Calculated properties

Q: What does RPBE on rescaled r²SCAN geometries give for an unsupported (111) film with a thickness of 0.71 nm, made of cubic gold (Au) (Fm-3m, No. 225) (3 layers of atoms, upper face decorated with ordered fluorine adatoms at an areal density of 6.8 nm⁻²) (remark: not checked against measurements)?
A: The adsorption energy per F atom relative to ½ F2 (negative = bound, no ZPE) is -1.41 eV.

Q: What does DFT-r2SCAN give for an unsupported (010) film with a thickness of 1.24 nm, made of orthorhombic titanium disilicide (TiSi2) (Fddd, No. 70) (18-atomic-layer slab, a shortest and c longest, Si termination on both sides, each cut 0.72 Å above the next Ti plane, ordered F overlayer adsorbed on the top side at a coverage of 4.9 atoms nm⁻²) (remark: not checked against measurements)?
A: The adsorption energy per F atom relative to ½ F2 (negative = bound, no ZPE) is -4.44 eV.